DFT results

- O$_3$SiZn in R32, #155, (0001)-plane biaxial strain: -1%: r²SCAN electron band mass 0.34 m_0
- C$_8$H$_6$N$_2$O$_2$Se$_4$ in P-1, #2: HSE06+D3(BJ) (remark: doubtful) electron band mass 0.71 m_0
- AsNa$_2$PZn$_2$ in P-4m2, #115: HSE electron band mass 0.07 m_0
- Ba5SrTi4O14 in Amm2, at 1.5 GPa: r²SCAN electron band mass 0.67 m_0
- Hg$_2$Mg$_3$S$_3$Te$_2$ in I-4m2, #119: MS2 electron band mass 0.14 m_0
- CdPb$_2$S$_2$Se in Imm2, #44, [001], [100] shear strain component = +0.75%: TASK (remark: doubtful) electron band mass 0.26 m_0
- Cd$_3$Hg$_5$O$_8$ in P1, #1, external pressure of 2 GPa: r²SCAN+D3(BJ) electron band mass 1.30 m_0
- Cd$_2$HgMg$_3$Te$_6$ in Cm, #8, +3% uniaxial strain parallel to [100]: r²SCAN electron band mass 0.14 m_0
- Bi$_2$HfO$_6$Pb in R3, #146: GGA-PBEsol electron band mass 0.87 m_0
- O$_3$PbRu in P2$_1$/m, #11: rVV10 (remark: doubtful) electron band mass 3.20 m_0
- CrO$_8$SiY$_2$ in I-4, #82: MGGAC electron band mass 3.17 m_0
- Mg$_2$Te$_5$Zn$_3$ in Imm2, #44: GGA-PBEsol electron band mass 0.12 m_0
- C$_6$H$_{12}$Se$_2$ in P-1, #2, external pressure of 1 GPa: HSE06+D3 electron band mass 2.25 m_0
- CdMg$_7$S$_6$Se$_2$ in P3m1, #156: optB88-vdW electron band mass 0.29 m_0
- CCuN in P6mm, #183, under biaxial strain of +2.4% in the (11-20) plane, other dimensions fixed: r²SCAN (remark: doubtful) electron band mass 0.38 m_0
- Co$_7$K$_4$O$_{16}$ in P2$_1$, #4: HSE (remark: doubtful: the cell isn't fully relaxed) electron band mass 7.77 m_0